{"compound": "potassium beryllium phosphide K₄BeP₂", "space_group": "R-3m, #166", "method": "r2SCAN", "magnetic moment [μB/atom]": 0.0}
{"compound": "titanium copper indium carbide Ti₄CuInC₂", "space_group": "P-6m2, #187", "method": "PBEsol", "magnetic moment [μB/atom]": 0.0}
{"compound": "LiHg₂Cd intermetallic", "space_group": "Cmcm, #63", "method": "r2SCAN", "magnetic moment [μB/atom]": 0.0}
{"compound": "Ba₂Na₂OPo₂", "space_group": "I4/mmm, #139", "method": "r2SCAN", "magnetic moment [μB/atom]": 0.0}